First-principles data

| formula | space group | system | theory | remark | electron effective mass m* [m_e] | experiment |
|---|---|---|---|---|---|---|
| zincblende GaP | - | sheared by +3% between the [110] and [001] axes | PBEsol+D3(BJ) | doubtful | 0.33 | unstrained GaP (zincblende, F-43m): electron mass = 0.35 m_e |
| WMoO6 | P21/m | -1.6% uniaxial strain along [010] | rev-vdW-DF2 | - | 0.57 | - |
| GeSiO4 | I-4 | +2.4% biaxial strain parallel to (110) | DFT (PBE) | - | 2.14 | - |
| Ca3PbF8 | P4/mmm | - | DFT (PBE) | - | 1.39 | - |